{"formula": "TiCuAl5", "sg": "R3m, No. 160", "xc": "optB88-vdW", "DOS near EF (about ±0.4 eV) [states/eV per atom]": 0.584}
{"formula": "TiMoMn4", "sg": "F-43m, No. 216", "case": "Ag_Ti, 1 in 4", "xc": "SCAN", "DOS near EF (about ±0.4 eV) [states/eV per atom]": 1.222}
{"formula": "Mg2Y3Au3In", "sg": "Cm", "case": "Hg substituting for Au (next to 2 In, 4 Mg and 3 Y), 1 in 9", "xc": "HSEsol", "DOS near EF (about ±0.4 eV) [states/eV per atom]": 0.508}
{"formula": "Ba7YAu2Ga2", "sg": "I4/mmm, No. 139", "case": "close pair", "xc": "HSE06 hybrid DFT", "DOS near EF (about ±0.4 eV) [states/eV per atom]": 0.819}
{"formula": "BaCa3Al8", "sg": "Cm", "case": "Zn substituting for Al (site 2 of 4), 1 in 24", "xc": "DFT (PBEsol)", "DOS near EF (about ±0.4 eV) [states/eV per atom]": 0.519}
{"formula": "In4Bi2SeS", "sg": "F222, No. 22", "xc": "BEEF-vdW", "DOS near EF (about ±0.4 eV) [states/eV per atom]": 0.330}
{"formula": "BaIrGe3", "sg": "I4mm", "case": "Si substituting for Ge (4-fold site), 1 in 15", "xc": "HSE06 hybrid DFT", "DOS near EF (about ±0.4 eV) [states/eV per atom]": 0.318}
{"formula": "IrCu2Al4", "sg": "Cmmm, No. 65", "case": "Ag_Cu, 12.5% Ag", "xc": "DFT (PBEsol)", "DOS near EF (about ±0.4 eV) [states/eV per atom]": 0.224}
{"formula": "NbMo3S7Se", "sg": "Cm, No. 8", "case": "V_Mo[0] (next to 6 S), 24-atom cell", "xc": "r2SCAN meta-GGA", "remark": "doubtful: the cell, or its vacuum, may be too small for this result", "DOS near EF (about ±0.4 eV) [states/eV per atom]": 0.141}
{"formula": "ZrTaSn2S8", "sg": "P2/m, No. 10", "case": "Zr_Sn[0] (site 1 of 2), 24-atom cell", "xc": "rVV10", "DOS near EF (about ±0.4 eV) [states/eV per atom]": 0.311}
{"formula": "Hf5Ga2Sb", "sg": "Fmmm, No. 69", "case": "Hf_i[0], 32-atom cell", "xc": "r2SCAN meta-GGA", "DOS near EF (about ±0.4 eV) [states/eV per atom]": 0.778}
{"formula": "4H-BaRuO3", "sg": "P63/mmc, No. 194", "xc": "r2SCAN meta-GGA", "DOS near EF (about ±0.4 eV) [states/eV per atom]": 0.587}